compound  symmetry  system  functional  remark  result
ordered Ga₀.₈Al₀.₂Sb  I4̄m2  (100) surface, 6.5 Å thin film  DFT (r2SCAN)  -  ionization energy 4.9 eV
alpha-cobalt  P6₃/mmc  As_Co center, 1-in-36 replacement  PET-OMat-S (machine-learned potential)  -  substitutional energy 0.0 eV
hexagonal Mn₃Sn  -  In_Sn center, 1-in-6 replacement  BEEF-vdW  doubtful: the result may owe much to the strain of another method's geometry  DOS near EF (about ±0.4 eV) 1.000 states/eV per atom; spin polarization ratio near the Fermi energy -35.57 %; total spin moment ms of the cell 56.97 μ_B; maximum site-projected spin moment 3.209 μ_B
V₂CoPd  P4/mmm  (110) surface, 5.5 Å thin film  hybrid DFT (HSE06)  doubtful: it includes the strain energy of another functional's geometry  surface formation energy 2.4 J m⁻²
NiS2  P21/c  sheet, 1 layer  rVV10  -  calculated direct band gap 1.199 eV
CaAgF₃  R3c  neutral v_Ca center, 30-atom host supercell  DFT (r2SCAN)  -  mean outward displacement of first-shell atoms from the defect site 0.350 Å; greatest distance moved by any host atom 0.752 Å
Hf2NbSb  P4/mmm  -  DFT (PBEsol)  -  formation enthalpy -0.4 eV per atom
Pt₂GaSi  P2₁/m  -  DFT (PBEsol)  -  K0 178 GPa
Pd₄Bi₃  I4/mmm  (101) surface, 7.0 Å thin film  hybrid DFT (HSE06)  -  work function φ 4.4 eV
TiMo₃S₄Se₄  P3m1  Cl_S center (site 1 of 4), 1-in-16 replacement  r²SCAN+D3(BJ)-ATM  -  DOS near EF (about ±0.4 eV) 0.242 states/eV per atom
Pd₆Ge₂S  P6̄2m  (101̄0) surface, 12.0 Å thin film  DFT (PBEsol)  -  calculated energy band gap 0.0 eV
ordered Zr₀.₄Ti₀.₆N  Immm  -  PET-OMat-S (machine-learned potential)  -  isotropic shear modulus μ (Hill approximation) 133.7 GPa; VRH-averaged elastic modulus E 340.5 GPa; VRH Poisson's ratio 0.274; polycrystalline longitudinal sound velocity 8.368 km s⁻¹; transverse acoustic velocity vT in polycrystalline form 4.670 km s⁻¹; Debye temperature (elastic) 701.8 K
RuRh₆Pd  P4/mmm  neutral Rh_Pd center, 32-atom host supercell, chemical potentials taken from the elemental phases  DFT (r2SCAN)  -  E_f -0.2 eV
Ni₆In₂SnSb  P6̄m2  neutral v_Ni center (next to 3 In, 5 Ni and 3 Sn), 30-atom host supercell, chemical potentials taken from the elemental phases  AM05  doubtful: it includes the strain energy of another functional's geometry  E_f 0.9 eV
BaRhPdBi₂  P2₁/m  -  SevenNet-0 (machine-learned potential)  -  lowest optical-branch frequency at the BZ center (negative for an imaginary mode) 27.78 cm-1
Pb3S2Se  C2/c  -  r²SCAN+rVV10  -  calculated widest gap in the density of states around EF 0.589 eV; calculated E_gap (HOMO-LUMO) 0.589 eV
Nb₅Te₄  I4/m  -  r²SCAN-L  -  DOS near EF (about ±0.4 eV) 0.639 states/eV per atom
MnFe5Al6  Cmmm  -  SevenNet-0 (machine-learned potential)  -  cell volume per atom 12 Å³/atom
HfCoNiIn  F4̄3m  Pd_Ni center, 1-in-8 replacement  DFT (r2SCAN)  -  DOS near EF (about ±0.4 eV) 0.309 states/eV per atom; spin polarization ratio near the Fermi energy 17.85 %; total spin moment ms of the cell 15.33 μ_B; maximum site-projected spin moment 1.593 μ_B
LaOH  F4̄3m  (110) surface, 11.9 Å thin film  HSE12s  -  EA 0.9 eV
TaSn₂  Fddd  (010) surface, 4.9 Å thin film  PET-OMAD-S (machine-learned potential)  -  surface formation energy 1.3 J m⁻²
Ta₄Mo₅  Fmmm  -  PET-OMat-S (machine-learned potential)  -  cell volume per atom 17 Å³/atom
La4Rh4InGa  C2/m  -  DFT (r2SCAN)  -  Ga–neighbour distance averaged over the 4 closest atoms 2.516 Å; In–neighbour distance averaged over the 4 closest atoms 2.764 Å
Sc₄S  R3̄m  (101̄1) surface, 5.8 Å thin film  HSE12s  doubtful: the cells may differ in a second way, such as a distortion that only some of them made, so their differences needn't come from the stated change  work function φ 3.4 eV